Crystal, Symmetry, System, Theory, Lowest optical-branch frequency at the BZ center (negative for an imaginary mode) [cm⁻¹]
Ca2BaO3, "Immm, No. 71", on the lattice of BaSr2O3, Hartree-Fock+SOC, -138.7